Computed values

We ran r2SCAN+D3(BJ)-ATM on S5 Ta1 V1 [No. 25] (shear strain of +0.75% between the [100] and [010] directions) and found that its density of states within about 0.2 eV of the Fermi level is 0.220 states/eV per atom.
When C1 Mo1 Si1 W1 [No. 156] is calculated with PBEsol, the density of states within about 0.2 eV of the Fermi level is 0.352 states/eV per atom, the mean Fermi velocity is 4.358 10⁵ m/s, the shear modulus (Hill average) is 171.1 GPa, the Young's modulus (Hill average) is 428.2 GPa, the elastic constant C11 is 446.4 GPa and the elastic constant C12 is 179.8 GPa.
We ran TPSS on Cr1 Lu2 O6 V1 [No. 123] and found that its density of states within about 0.2 eV of the Fermi level is 0.285 states/eV per atom, its spin polarisation near the Fermi level is 46.39 % and its largest spin moment on one atom is 2.584 μB.
We ran PBEsol on Ag1 Cu1 In1 Sn1 [No. 6] (pressure: 6 GPa) and found that its density of states within about 0.2 eV of the Fermi level is 0.328 states/eV per atom.
We ran PBE on Cu3Pd5 [I4/mmm] and found that its density of states within about 0.2 eV of the Fermi level is 0.816 states/eV per atom.
When C1 Pt1 Si1 Sn1 [No. 156] (at the lattice parameters of PbSiCSn) is calculated with rev-vdW-DF2, the density of states within about 0.2 eV of the Fermi level is 0.229 states/eV per atom.
When O4 Si1 W1 [No. 216] (pressure: 1.5 GPa) is calculated with PBEsol, the density of states within about 0.2 eV of the Fermi level is 0.802 states/eV per atom.
We ran PBE on Mo1 Ru1 [No. 123] (at the lattice parameters of TaRu) and found that its density of states within about 0.2 eV of the Fermi level is 1.670 states/eV per atom and its mean Fermi velocity is 3.839 10⁵ m/s.